Calculated properties

* Fe2B7 (space group Pbam), boron vacancy migration, path: the easiest: r²SCAN on a learned potential's paths activation energy for migration 0.64 eV